Computed values

Crystal	Case	Method	Remark	Result
CH3–Si(111) with 100% coverage of the atop sites	surface Si atom (bonded to C and 3 Si; 1.9 Å below the surface's top heavy atom; one of 9 alike)	PBEsol ΔSCF on r2SCAN+rVV10 geometries	-	EB(Si 2p3/2) (E_vac = 0, calibrated to one experimental line) 103.44 eV; Si 2p3/2 BE shift from the substrate signal 0.24 eV
surface-hydroxylated m-HfO2(-111) (2.3 OH_t and 2.3 OH_br per nm²)	Si atom (bonded to 3 Cl and Si) of intact adsorbed Si2Cl6, 0.76 nm⁻² coverage	r2SCAN ΔSCF on r2SCAN+rVV10 geometries	its lab check passed, but had no case like this; partly dissociated, with a bond stretched by over 18%; at best metastable, as a reacted form is lower	Si 2p3/2 binding energy (referenced to the vacuum level of the adsorbate-free surface, calibrated to one measured line) 107.11 eV
bare NiSi(010), in the setting Pnma, whose b is the shortest axis	surface Si atom (bonded to 4 Ni, and to O of the adsorbate; level with the adsorbate-free surface's top heavy atom) beside intact adsorbed O2, coverage 0.89 per nm²	PBEsol ΔSCF on r2SCAN+rVV10 geometries	its lab check passed, but had no case like this; the thin slab distorts; the surface is metastable, as it has a lower form; at best metastable, as a reacted form is lower	silicon 2p3/2 electron binding energy below the Fermi level after calibration against a single experimental peak 99.77 eV; Si 2p3/2 BE shift from the substrate signal 0.00 eV
amorphous Al2O3 with 7.2 F per nm²	Si atom (in F3Si; bonded to 3 F, and to O and F of the surface) of reacted SiF4 (split into F3Si (on Al, F and O) and F (on Al)), coverage 0.90 per nm²	HSE06 ΔSCF on r2SCAN+rVV10 geometries	its lab check passed, but had no case like this; one small patch, and a learned potential made the glass; the surface is metastable, as it has a lower form; other products may be lower	Si 2p3/2 binding energy (referenced to the vacuum level of the adsorbate-free surface, calibrated to one measured line) 111.08 eV
OH-terminated α-cristobalite SiO2(101) bearing 4.9 single Si–OH groups per square nanometer	Si atom (in C2H8NOSi; bonded to H, O and N, and to O of the surface) of the adsorbed product of the step O-SiH(NMe2)2* + H2O → O-SiH(NMe2)(OH)* + HNMe2 (earlier: SiH(NMe2)3 binds at O-H and loses NMe2 as HNMe2), 0.61 nm⁻² coverage	PBEsol ΔSCF on r2SCAN+rVV10 geometries	its lab check passed, but had no case like this; the product may have lower forms	Si 2p3/2 binding energy (referenced to the vacuum level of the adsorbate-free surface, calibrated to one measured line) 107.42 eV; Si 2p3/2 BE shift from the substrate signal -0.98 eV
amorphous Si3N4 bearing 4.3 NH2 groups and 4.3 NH groups per square nanometer	surface Si atom (bonded to 3 N, and to O of the adsorbate; 2.3 Å below the adsorbate-free surface's top heavy atom) beside reacted RuCpEt(CO)2 (inserted into a surface Si-N bond), 0.86 nm⁻² coverage	HSE06 ΔSCF on r2SCAN+rVV10 geometries	its lab check passed, but had no case like this; one small patch, and a learned potential made the glass; the surface is metastable, as it has a lower form; other products may be lower	Si 2p3/2 binding energy (referenced to the vacuum level of the adsorbate-free surface, calibrated to one measured line) 105.37 eV; Si 2p3/2 BE shift from the substrate signal 0.10 eV
bare (001) surface of C54-TiSi2	surface Si atom (bonded to 4 Ti and Si, and to In of the adsorbate; level with the adsorbate-free surface's top heavy atom; one of 2 alike) beside intact adsorbed InMe3, 0.64 nm⁻² coverage	r2SCAN ΔSCF on r2SCAN+rVV10 geometries	its lab check passed, but had no case like this; the thin slab distorts; the surface is metastable, as it has a lower form; at best metastable, as a reacted form is lower	silicon 2p3/2 electron binding energy below the Fermi level after calibration against a single experimental peak 99.17 eV; Si 2p3/2 BE shift from the substrate signal 0.20 eV; Si 2p3/2 initial-state shift vs. the substrate line 0.40 eV; final-state relaxation term in BE(Si 2p3/2) − BE(substrate Si 2p3/2) -0.20 eV
bare CoSi2(111), ending in a Si-Co-Si trilayer	surface Si atom (bonded to 3 Co and 3 Si, and to C of the adsorbate; level with the adsorbate-free surface's top heavy atom) beside intact adsorbed CH2, coverage 0.91 per nm²	RPBE ΔSCF on r2SCAN+rVV10 geometries	its lab check passed, but had no case like this	silicon 2p3/2 electron binding energy below the Fermi level after calibration against a single experimental peak 98.97 eV; Si 2p3/2 BE shift from the substrate signal -0.53 eV
bare (0001)-oriented ruthenium surface	Si atom (in SiH; bonded to H, and to 3 Ru of the surface; one of 2 alike) of reacted Si2H6 (split into H2Si2 (on Ru) and 4 × H (on Ru)), 0.99 nm⁻² coverage	RPBE ΔSCF on r2SCAN+rVV10 geometries	its lab check passed, but had no case like this; other products may be lower	silicon 2p3/2 electron binding energy below the Fermi level after calibration against a single experimental peak 99.42 eV
bare amorphous InGaZnO4	Si atom (bonded to 3 Cl and Si, and to O of the surface) of intact adsorbed Si2Cl6, coverage 0.86 per nm²	HSE06 ΔSCF on r2SCAN+rVV10 geometries	its lab check passed, but had no case like this; one small patch, and a learned potential made the glass; at best metastable, as a reacted form is lower	Si 2p3/2 binding energy (referenced to the vacuum level of the adsorbate-free surface, calibrated to one measured line) 108.81 eV
clean RuAl(110)	Si atom (in C5H16NSi2; bonded to N and 2 C, and to Ru of the surface) of reacted SiMe3(NHSiMe3) (split into C5H16NSi2 (on Ru) and CH3 (on Ru)), 1.00 nm⁻² coverage	r2SCAN ΔSCF on r2SCAN+rVV10 geometries	its lab check passed, but had no case like this; other products may be lower	silicon 2p3/2 electron binding energy below the Fermi level after calibration against a single experimental peak 99.95 eV
bare (110)-oriented molybdenum surface	Si atom (in C4H12NSi; bonded to N and 2 C, and to 2 Mo of the surface) of reacted SiMe3(NMe2) (split into C4H12NSi (on Mo) and CH3 (on Mo)), 0.89 nm⁻² coverage	r2SCAN ΔSCF on r2SCAN+rVV10 geometries	its lab check passed, but had no case like this; other products may be lower	silicon 2p3/2 electron binding energy below the Fermi level after calibration against a single experimental peak 100.30 eV